First-principles data

amorphous HfO2 on amorphous SiO2, Hf atom (bonded to 1 H at 1.93 Å and 6 O at 1.96 to 2.42 Å; bonded to the added H; 1.4 Å into the amorphous HfO2 from the interface) at interstitial H (charge -1; 3.0 Å into the amorphous HfO2 from the interface) in a stack by r2SCAN ΔSCF on HSE06 geometries (remark: atoms' shifts narrowly missed their lab check; one small model of the interface; the frozen core made Hf's shifts 21% too large in test molecules) -> Hf 4f core-electron binding energy shift (ΔCEBE), zeroed at the interior average of the amorphous HfO$_2$ film without the defect -0.35 eV
monoclinic HfO2 (P21/c), interstitial O, charge -2, atom: Hf with 8 O at 2.05 to 2.36 Å, 2.1 Å from the defect by PBEsol ΔSCF on r2SCAN geometries (remark: such values missed their lab check, which had only other elements; the frozen core may make Hf's shifts 10 to 20% too large) -> Hf 4f BE shift vs. pristine crystal -0.62 eV
monoclinic HfO2(010) between TiN(001) electrodes, Hf atom (bonded to 6 O at 2.02 to 2.22 Å and 1 N at 2.59 Å; bonded to the added O; 2.6 Å into the monoclinic HfO2(010) from the electrode's outer plane) at interstitial O (2.1 Å into the monoclinic HfO2(010) from the electrode's outer plane) in a stack by r2SCAN ΔSCF (remark: atoms' shifts narrowly missed their lab check; one small model of the interface; the stack has a lower, rebuilt form; includes a wider rearrangement of the stack; atoms move off their sites; without the defect, a final state screened by an electron from the metal, up to 1 eV under the poorly screened one; a final state screened by an electron from the metal, up to 1 eV under the poorly screened one; the frozen core made Hf's shifts 21% too large in test molecules) -> Hf 4f core-level shift relative to the same atom in the defect-free structure 0.14 eV